compound; system; theory; remark; lowest segregation energy relative to the same kind of site in bulk NiAl (negative if bound) [eV]
tungsten occupying aluminum sites at a Σ7 (321)/[-111] symmetrical tilt boundary in NiAl with the CsCl structure; 1.09 solute atoms/nm²; DFT-PBEsol; not checked against measurements; -0.39